Within r2SCAN molecular dynamics, the recoil ejection of O from the surface of bare bixbyite In2O3(111) (single trajectory, 7.885 eV given to the O on top of the slab (3 O-In bonds to the surface), directed 50° off the outward normal along a random unobstructed azimuth, 1.78 nm² lateral cell, 0 K) is found to have a highest force resisting the escape of O from the surface of 2.55 eV/Å, a vertical rise Δz of O at maximum force of 0.82 Å, a polar ejection angle θ as the O clears the surface of 66 °, a surface-parallel component of the O kinetic energy at escape of 1.28 eV, a lattice kinetic energy as the departing O atom clears the slab of 0.93 eV and a maximum atomic displacement in the slab as the O atom clears the surface of 0.48 Å.

The recoil ejection of O from the surface of initially bare Ru(0001), then modified (added O: 11.9 per nm²) (kick along the outward normal to the O atom, which has 3 O-Ru bonds to the surface and is outermost, 0.76 nm² cell at 0 K, one trajectory after a recoil of 5.392 eV) was studied in r2SCAN molecular dynamics, where its highest force resisting the escape of O from the surface equals 5.09 eV/Å, its vertical rise Δz of O at maximum force equals 0.62 Å, its polar ejection angle θ as the O clears the surface equals 3 °, its surface-parallel component of the O kinetic energy at escape equals 0.00 eV, its lattice kinetic energy as the departing O atom clears the slab equals 0.13 eV and its maximum atomic displacement in the slab as the O atom clears the surface equals 0.16 Å.

Within r2SCAN molecular dynamics, the recoil ejection of O from the surface of pristine (111) facet of Cu$_2$O (7.197 eV O recoil perpendicular to and away from the surface, site 0.01 Å below the outermost atom, 3 O–Cu surface bonds, cell area 1.24 nm², 0 K, one run) is found to have a highest force resisting the escape of O from the surface of 5.07 eV/Å, a vertical rise Δz of O at maximum force of 0.89 Å, a polar ejection angle θ as the O clears the surface of 10 °, a surface-parallel component of the O kinetic energy at escape of 0.01 eV, a lattice kinetic energy as the departing O atom clears the slab of 0.54 eV and a maximum atomic displacement in the slab as the O atom clears the surface of 0.49 Å.